Simulation summary

1. tetragonal Bi1 Sn4 Te5 in I4/m: DFT (LDA) calculated band gap Eg 0.0 eV
2. orthorhombic C2 Ge1 Si2 Sn1 in Pmm2, N dopant on a C site (N_C) (next to 4 Si), 1-in-8 replacement: DFT-PBEsol electronic density of states near the Fermi level (within about 0.4 eV) 0.193 states/eV per atom
3. monoclinic O6 Sr1 Ta2 in C2/m, (010)-oriented surface, slab thickness = 7.7 Å: MACE-MPA-0+D3(BJ) (machine-learned potential) γ_surf 1.0 J/m²
4. tetragonal Ge1 Ir4 Si3 Y2 in P4̄m2, neutral Ir vacancy defect (Vac_Ir) (site 2 of 3), 30-atom supercell, referenced to the pure elements: DFT (r2SCAN) E_f 2.5 eV
5. tetragonal Cs2 F5 Mn1 in P4/mmm, Cd dopant on a Mn site (Cd_Mn), 1-in-4 replacement: DFT-PBEsol (remark: not the ground state) net spin magnetisation per cell 11 Bohr magnetons, largest on-site spin moment 3.414 Bohr magnetons
6. rhombohedral Ag6 Cu1 in R3̄, (112̄0)-oriented surface, slab thickness = 11.2 Å: DFT (r2SCAN) electronic density of states near the Fermi level (within about 0.2 eV) 0.293 states/eV per atom
7. monoclinic Cl4 Hg1 K2 in C2/m: hybrid DFT (HSE06) calculated band gap Eg 3.8 eV
8. rhombohedral Al1 As3 Ga3 Sb1 in R3m, neutral Sb on the As site (Sb_As) (site 2 of 6), 48-atom supercell, referenced to the pure elements: SevenNet-0 (machine-learned potential) E_f 0.4 eV
9. orthorhombic Ba1 Cu2 P4 in Fddd: DFT (r2SCAN) calculated band gap Eg 0.4 eV
10. orthorhombic Fe1 Ge2 Mn2 Ni1 in Amm2: DFT (r2SCAN) (remark: doubtful) mixing energy relative to MnFeGe and MnNiGe in the P63/mmc structure 17.08 meV per atom
11. tetragonal As1 B1 Si2 in I4̄2d, (110)-oriented surface, slab thickness = 9.0 Å: PET-MAD-S 1.6 (machine-learned potential) γ_surf 1.6 J/m²
12. tetragonal Al1 Ga4 Rh1 in I4/mcm, Si dopant on an Al site (Si_Al), 1-in-4 replacement: BEEF-vdW ΔE_sub 0.6 eV
13. trigonal Ag1 Co1 in P3̄m1, Au dopant on an Ag site (Au_Ag) (site 3 of 3), 16.7% Au doping: DFT-PBEsol unit-cell edge length a 2.686 Å, c 26.34 Å, average nearest-neighbor distance at the 12-coordinate dopant site 2.771 Å, volumetric strain based on volume per atom 0.585 %
14. Rb2K4SbBi in P-6m2: PET-OMat-S (machine-learned potential) elastic constant C44 3.94 GPa, Poisson's ratio νH in the Hill approximation 0.278
15. cubic Al1 Ge1 Ta6 in Pm3̄, Sb dopant on a Ge site (Sb_Ge), 1-in-4 replacement: r2SCAN+SOC electronic density of states near the Fermi level (within about 0.4 eV) 0.982 states/eV per atom
16. rhombohedral Nb3 Pt2 Ti3 in R32: MACE-MPA-0 (machine-learned potential) volume per atom 17 Å³ per atom